Computed values

1. Cu$_{2}$ZnSiTeS$_{3}$ (Cm, no. 8), (110) face, outermost layer half a plane of Zn, subsurface S, from the bulk band edges: HSE06 electron affinity χ 4.1 eV
2. Mn3GeC (Pm-3m), (111) surface, ending in C over Mn3Ge and, on the other side, ending in Mn3Ge over C: r2SCAN average surface energy 1.67 J m⁻², mean tensile surface stress averaged over in-plane directions 1.8 N/m
3. Bi$_{2}$Sn$_{3}$Te$_{2}$S$_{4}$ (R$\bar{3}$m, no. 166): r2SCAN+rVV10 E$_{vac}$ − E$_{CBM}$ (monolayer) 4.50 eV, layer height h from lowest to highest nucleus 16.97 angstrom, monolayer strain on release from the crystal 0.0 %, repeat distance per layer in the bulk 20.14 angstrom, minimum interatomic separation between neighbouring layers 3.99 angstrom
4. Lu$_{2}$ZrO$_{5}$ (Cmcm, no. 63), chlorine replacing oxygen (Cl$_\text{O}$), frac. coords [0, 0.05, 0.62], Wyckoff symbol 8f: HSE06 trap level E$_{t}$ − E$_{v}$ (+/0) 4.70 eV, trap depth E$_{c}$ − E$_{t}$ (+/0) 1.10 eV, trap level E$_{t}$ − E$_{v}$ (0/-) 5.25 eV, trap depth E$_{c}$ − E$_{t}$ (0/-) 0.55 eV
5. BaIr$_{2}$Cu (R3m, no. 160), (0001) face, outermost layer Cu, subsurface Ir: r2SCAN vacuum work function 5.3 eV
6. zircon-type ScPO$_{4}$, lithium interstitial (Li$_\text{i}$): r2SCAN with HSE06 band edges (remark: further charges may be stable) 300 K emission peak width (FWHM) for capture of a VBM hole by the 0 charge state 0.70 eV
7. CdIn4As4Se (R3m), Sn on In's site, site 3a at 0 0 0.4: HSE06 trap level E$_{t}$ − E$_{v}$ (+/0) 0.43 eV, trap depth E$_{c}$ − E$_{t}$ (+/0) 0.00 eV
8. Ni$_{3}$Ge (I4/mmm, no. 139), (112) face, outermost layer Ni$_{3}$Ge, subsurface Ni$_{3}$Ge: r2SCAN shift of the outer Ni atoms toward the vacuum, relative to the slab midplane -0.04 angstrom, shift of the outer Ge atoms toward the vacuum, relative to the slab midplane 0.04 angstrom
9. Sc5SiSe4 (I4/m), (001) surface, ending in Sc5SiSe4 over Sc5SiSe4: r2SCAN shift of the outer Sc atoms toward the vacuum, relative to the slab midplane -0.20 angstrom, shift of the outer Se atoms toward the vacuum, relative to the slab midplane 0.14 angstrom, shift of the outer Si atoms toward the vacuum, relative to the slab midplane 0.13 angstrom
10. CdIn$_{4}$As$_{4}$S (R3m, no. 160), (11$\bar{2}$0) face, outermost layer CdIn$_{4}$As$_{4}$S, subsurface CdIn$_{4}$As$_{4}$S, from the bulk band edges: r2SCAN+rVV10 electron affinity χ 4.9 eV
11. Y2B5 (P21/c), neutral B vacancy, site 4e at 0.31 0.5 0.96, B-rich: r2SCAN formation energy without structural relaxation 3.07 eV
12. Ca8AsP3I4 (R-3m), C on As's site, in the growth that favours it most: r2SCAN+rVV10 with HSE06 band edges formation energy with the Fermi level at midgap 1.57 eV
13. CuNiSbS$_{3}$ (P2$_{1}$2$_{1}$2$_{1}$, no. 19), antimony vacancy (V$_\text{Sb}$), at the chemical potential limit most favorable to the defect: r2SCAN with HSE06 band edges formation energy with the Fermi level at midgap 1.89 eV
14. SrMg$_{2}$Bi$_{2}$ (P$\bar{3}$m1, no. 164), dysprosium replacing strontium (Dy$_\text{Sr}$): r2SCAN+rVV10 with HSE06 band edges (remark: 4f levels left out) trap level E$_{t}$ − E$_{v}$ (+/0) 1.12 eV, trap depth E$_{c}$ − E$_{t}$ (+/0) 0.00 eV
15. Li4GeO4 (Cmcm), Ge vacancy: r2SCAN with HSE06 band edges (remark: further charges may be stable) trap level E$_{t}$ − E$_{v}$ (0/-) 2.13 eV, trap depth E$_{c}$ − E$_{t}$ (0/-) 4.06 eV, trap level E$_{t}$ − E$_{v}$ (-/2-) 3.40 eV, trap depth E$_{c}$ − E$_{t}$ (-/2-) 2.79 eV, trap level E$_{t}$ − E$_{v}$ (2-/3-) 3.99 eV, trap depth E$_{c}$ − E$_{t}$ (2-/3-) 2.20 eV
16. orthorhombic Ca$_{2}$Si, lithium replacing calcium (Li$_\text{Ca}$), 4c site (0.15, 0.25, 0.58), most favorable growth conditions for this defect: r2SCAN with HSE06 band edges formation energy with the Fermi level at midgap 0.32 eV